First-principles data

crystal & space group & case & theory & remark & result \\
\hline
AsPbSr & Cmcm & - & GGA-PBEsol & without LO-TO splitting & highest zone-center phonon 161 cm-1 \\
BaAlBSnO6 & R3 & - & HSE06 hybrid DFT & doubtful: it includes the strain energy of another functional's geometry & energy of mixing from BaB2SnO6 and BaAl2SnO6 in the R-3 structure 157.1 meV/atom \\
In$_{4}$SSe$_{5}$ & Pm & in the Sc$_{4}$Se$_{5}$S lattice & HSE06 hybrid DFT & - & calculated smallest direct gap 1.307 eV \\
Cd$_{3}$HgS$_{4}$Sn$_{4}$ & Cm & - & PET-OMat-S (machine-learned potential) & - & bulk modulus 24 GPa \\
Be$_{5}$Co & F-43m & - & DFT-LDA & - & volume 8 Å³/atom \\
Cl$_{5}$Cs$_{2}$Tl & I4mm & - & PET-OMAD-S (machine-learned potential) & without LO-TO splitting & highest zone-center phonon 274 cm-1 \\
CaPbSr$_{2}$Te$_{4}$ & P2/m & ε_[001] = +0.5%, uniaxial & MACE-MPA-0 (machine-learned potential) & - & volume 36 Å³/atom \\
GeNiPd & P4/nmm & - & SCAN & doubtful: it includes the strain energy of another functional's geometry & formation energy -0.5 eV/atom \\